First-principles data

ZrNbSe2Te2, sheet by GGA-PBE (remark: doubtful) → WF 4.54 eV
ReTe2, sheet by AM05 → WF 3.68 eV
SnZrSe4, sheet by GGA-PBE → WF 5.88 eV
MoTaS2Se2, sheet, +1% biaxial strain in its plane by GGA-PBE → WF 5.63 eV
ordered W0.25Mo0.75O3, sheet, +2% uniaxial strain in its plane, at right angles to a shortest lattice vector by rev-vdW-DF2 (remark: doubtful) → WF 8.20 eV
ReSeTe, sheet by GGA-PBEsol (remark: doubtful) → WF 4.09 eV
GeGa2Te4, sheet by GGA-PBEsol (remark: doubtful) → WF 5.06 eV
FeZnPBr, sheet by DFT-LDA (remark: not the ground state; doubtful) → WF 5.46 eV
HfSe2, sheet, on the lattice of HfS2 by revPBE (remark: doubtful) → WF 4.94 eV
TiSTe, sheet, +1% uniaxial strain along a shortest lattice vector by GGA-PBE (remark: doubtful) → WF 5.01 eV
TiWS2Te2, sheet by GGA-PBE (remark: doubtful) → WF 4.74 eV
ZrSnS2Se2, sheet by DFT-LDA (remark: doubtful) → WF 6.17 eV
TaHf3Se8, sheet by GGA-PBE → WF 5.06 eV
VHfSe4, sheet by GGA-PBEsol → WF 5.35 eV
VSnS4, sheet, +1.5% biaxial strain in its plane by GGA-PBE → WF 6.15 eV
Re2TaS5Se, sheet by optB88-vdW (remark: doubtful) → WF 4.64 eV
SnCuO2, sheet, +2.4% biaxial strain in its plane by r²SCAN (remark: doubtful) → WF 5.31 eV
TiTe2, sheet by HSEsol (remark: doubtful: this k-mesh is coarse for a metal) → WF 4.90 eV
PdBr2, sheet by GGA-PBE → WF 5.55 eV
VMoS4, sheet, +2% uniaxial strain in its plane, at right angles to a shortest lattice vector, other dimensions held by optB86b-vdW → WF 6.13 eV
ReWSe4, sheet by GGA-PBEsol → WF 4.71 eV
ordered Sn0.5Ge0.5Te2, sheet by revPBE → WF 4.94 eV
MoReSe4, sheet by GGA-PBEsol → WF 4.34 eV
SbTaSe4, sheet by PBE+rVV10L → WF 5.18 eV
MoNbS3Se, sheet, +1.5% uniaxial strain along a shortest lattice vector, other dimensions held by rev-vdW-DF2 (remark: doubtful) → WF 6.19 eV
MoNbSe2Te2, sheet, +3% biaxial strain in its plane by GGA-PBEsol (remark: doubtful) → WF 4.92 eV
SnZrSSe3, sheet, +3.6% uniaxial strain along a shortest lattice vector, other dimensions held by vdW-DF-C09 (remark: doubtful) → WF 6.11 eV
InSbSe2Te, sheet, on the lattice of BiSbSe2Te by DFT-LDA → WF 5.78 eV
VHfS4, sheet by GGA-PBEsol → WF 5.77 eV
NbVS4, sheet, -2% uniaxial strain along a shortest lattice vector by DFT-LDA (remark: doubtful) → WF 6.11 eV
MoNbSe4, sheet, -0.8% biaxial strain in its plane by GGA-PBEsol → WF 5.50 eV
C, sheet, +4.8% uniaxial strain in its plane, at right angles to a shortest lattice vector by GGA-PBE (remark: doubtful) → WF 4.38 eV